Simulation summary

PBEsol gives GdCuAl4Ge2 (R-3m) a volume of 19 Å³/atom.

PET-MAD-S 1.6 (machine-learned potential) gives trigonal RaBi2O6 (P-31m) an elastic constant C44 of 38.56 GPa, a Poisson's ratio (Hill average) of 0.268, a longitudinal speed of sound in a polycrystal of 3.939 km/s, a transverse speed of sound in a polycrystal of 2.219 km/s and an elastic Debye temperature of 281.6 K.

r2SCAN gives tetragonal Zr5In2Sn (I4/mmm) a density of 7.529 g/cm³, a mean distance to the nearest neighbour of 3.149 Å, a lattice constant a of 4.456 Å, a lattice constant c of 17.87 Å and a mean distance from the Zr site to its 12 nearest neighbours of 3.154 Å.

PBEsol predicts that In2Ge (Fm-3m) has a volume of 26 Å³/atom.